DFT results

Crystal & Case & Functional & Remark & Result \\
\hline
single P adatom on bare W-terminated WC(0001) & - & transition-state theory on rev-vdW-DF2 with r²SCAN+rVV10's prefactor & the same calculation in r2SCAN+rVV10 missed its lab check on barriers & rate per path of hopping in the easiest direction (25 °C) 5.2 s⁻¹; rate per path of hopping in the easiest direction (100 °C) 1200 s⁻¹; rate per path of hopping in the easiest direction (250 °C) 620000 s⁻¹; rate per path of hopping in the easiest direction (400 °C) 2e+07 s⁻¹ \\
clean (001) surface of germanium with 2×1 periodicity & reaction Si2H6(g) → Si2H5* + H* (dissociative adsorption; Si2H5 goes to the Ge atom and H to the B atom) at the two atoms of one dimer (bare Ge and bare B), 2.56 nm² cell & RPBE//r²SCAN+rVV10 & r2SCAN+rVV10 missed its lab check on barriers; a barrierless path may exist; one fragment hasn't reached its own site; other bonds change too & reverse barrier 0.36 eV \\
vacancy-compensated Ga-doped rocksalt Zn$_{0.67}$Mg$_{0.33}$O (Ga on 4.17% and vacancies on 2.08% of all cation sites) & stress-free, one quasi-random Zn29Mg16Ga2O48 cell & HSE06 on r²SCAN+rVV10 geometries & the same calculation in r2SCAN+rVV10 missed its lab check & energy relative to the wurtzite phase 89.2 meV per formula unit \\
gaseous Mn(NH2)(CO)3 & name: amidotricarbonylmanganese & ωB97M-V without VV10//ωB97X-D3(BJ) & - & dipole moment 2.05 D \\
amorphous SiOₓ with x = 1.5 (modelled as Si44O66) & reaction Si-O + NH3 → Si-NH2 + H-O of one molecule with one Si-O bond, at one 1.63 Å bond picked for a low product, with the attacked Si bonded to 4 O, and the leaving O to 2 Si at an angle of 153° to the bond & r²SCAN on r²SCAN+rVV10 geometries & not checked against measurements; the glass is a bond-switching model & energy of the molecule beside the bond before it reacts (relative to the free gas and the empty glass) -0.16 eV \\
interfacial Cl at coincident Ru(0001)/w-AlN(000$\bar{1}$) (N-terminated) & most stable site, one solute atom per 0.76 nm², matched at 4:3 surface cells, rotated by 30°, AlN strained by 0.5% and 0.5% & r2SCAN & an idealized interface, with no sites tried inside the AlN & shortest Cl-Ru distance from the solute 2.46 Å; shortest Cl-N distance from the solute 2.98 Å; shortest Cl-Al distance from the solute 3.39 Å; Bader charge of the Cl solute -0.48 e; Voronoi volume of the Cl solute 14.0 Å³ \\
CH$_3$CH$_2$I* → CH$_3$CHI* + H* on Rh(111) precovered with 3.0 CH$_2$CHCH$_2$/nm² & 1.01 nm² cell & r²SCAN+rVV10//rev-vdW-DF2 & the same calculation in rev-vdW-DF2 missed its lab check on clean surfaces' barriers; the layer rearranges into a higher form than its reference, and a lower one may exist; an adsorbed state may be short-lived; the barrier may be too high, as the path starts above the reactants' lowest state; the slab's lower magnetic state isn't used & reverse activation barrier from the separately adsorbed products 0.84 eV \\
dissociation of adsorbed CCHCHCHC into adsorbed CCHCHCC and H on Al/Co-terminated CoAl(110) with 13.2 preadsorbed Al atoms per nm² & 0.91 nm² cell & rev-vdW-DF2 & not checked against measurements; the surface itself rearranges & reaction energy (each species adsorbed separately) 0.36 eV \\
polar orthorhombic Hf$_{0.75}$Zr$_{0.25}$O$_2$ (space group 29) with cation-site Y at 12.5% and compensating O vacancies on 3.12% of the O sublattice & stress-free, one quasi-random Hf21Zr7Y4O62 cell, single domain, axis 1 the long one and 3 along the polarization as counted from fluorite & PBEsol & not checked against measurements & elastic constant C44 72 GPa; elastic constant C55 58 GPa; elastic constant C66 97 GPa \\
Cl_O in a-In$_2$O$_3$ & mean over sites & HISS & a learned potential made the glass; not checked against measurements; a lower hop is often missed; one hop doesn't show how mobile it is & lowest single-hop barrier (charge +1, Cl moves to another place) 1.23 eV \\
the reaction N(CH3)2* → CH3NCH2* + H* on Si-terminated MnP-type RhSi(011) (axes b < a < c) precovered with 12.6 Si per nm² & 1.58 nm² cell & harmonic transition-state theory on r²SCAN+rVV10//rev-vdW-DF2 & the same calculation in rev-vdW-DF2 missed its lab check on clean surfaces' barriers; the surface itself rearranges; the search may have missed a lower arrangement of the layer; the barrier may be too low, as DFT didn't follow the whole path & log10 of the forward rate constant in s⁻¹ (200 °C) 2.5; log10 of the forward rate constant in s⁻¹ (300 °C) 4.5; log10 of the forward rate constant in s⁻¹ (400 °C) 5.9; log10 of the backward rate constant in s⁻¹ (300 °C, per site at unit coverages) 0.9 \\
bare silicon (111) in the adatom and rest-atom (2×2) reconstruction & intact adsorbed EtOH, coverage 0.65 per nm² & r²SCAN on r²SCAN+rVV10 geometries & the real surface's full reconstruction is left out & shift of the vacuum level by the adsorbate (relative to the adsorbate-free surface) -1.01 eV \\